DFT results

- amorphous InGaZnO4 of low density (4.75 g/cm³), O atom (neighbours Ga at 1.82 Å (which has 4 O), Zn at 1.97 Å (4 O), Zn at 2.03 Å (4 O); H at 2.29 Å; 2.29 Å from the defect) at an O vacancy holding one H (charge -1; as H on metal; the missing O was bonded to 3 In; nearest metals In at 1.6 Å, In at 1.9 Å, In at 2.1 Å, Zn at 3.0 Å and Zn at 3.3 Å): LAK on r2SCAN geometries (remark: such values missed their lab check; a learned potential made the glass; it may ionize in a larger cell; metals trap two of the electrons, and in HSE06 such forms are almost never as stable as charge +1; the sign means little, as η is near 1) quadrupole coupling C_Q of ¹⁷O 4.99 MHz, field-gradient asymmetry η 0.84